DFT results

| Compound | Symmetry | Case | observed | Theory | Result |
|---|---|---|---|---|---|
| C₅Ti₈ | R3̄m, no. 166 | +1.5% equibiaxial strain in (0001) | - | DFT (r2SCAN) | average DOS within approximately ±0.4 eV of the Fermi level 0.472 states/eV per atom; total energy per atom referenced to zero strain 6.996 meV/atom; average in-plane stress (tensile positive) 6.095 GPa |
| Ga2GeSiO7 | Cm | - | - | optB88-vdW | CBM effective mass 0.34 m_e |
| NaCl-type copper(I) chloride | - | - | CuCl (F-43m): band gap 3.35 eV | GW (G₀W₀@PBE) | calculated band gap Eg 1.49 eV |
| hafnium nitride bromide | - | two-dimensional crystal | - | HSE06@PBE | electron affinity (EA) 3.53 eV |
| Br₄Cu₂Hg | I4̄2m, no. 121 | - | - | GFN1-xTB (tight binding) | lowest ω_opt(Γ) (< 0 if imaginary) 51.43 1/cm |
| AlBP₂ | P3m1, no. 156 | - | - | HSE03 | calculated band gap Eg 0.98 eV |
| nickel(II) oxide | R3̄m, no. 166 | +1.2% axial strain in the [0001] direction | unstrained NiO (rhombohedral, R-3m): ordered moment 2 μB (for Ni, neutron diffraction) | DFT-LDA | largest local magnetic moment (spin contribution) 1.162 μ_B |
| SrGaGeH | P3m1 | +2% biaxial strain in the (10-10) plane, other dimensions held | - | DFT (PBEsol) | lowest ω_opt(Γ) (< 0 if imaginary) 107.1 1/cm |